{"formula": "wurtzite aluminum nitride", "case": "Ga–Li complex (Ga_{Al}–Li_{Al}), charge -1, spin 1/2, about Cs symmetry, nucleus: N with 2 Al at 1.88 Å, 1 Ga at 1.93 Å and 1 Li at 2.36 Å, with the most spin", "xc": "DD-PBE0 on HSE06 geometries", "¹⁴N isotropic hyperfine coupling constant [MHz]": 24.1, "dipolar hyperfine coupling T of ¹⁴N (A∥ = A_iso + 2T) [MHz]": 35.1, "¹⁴N quadrupole coupling constant e²qQ/h [MHz]": 5.03, "atomic spin population (Voronoi partitioning) [electrons]": 0.746}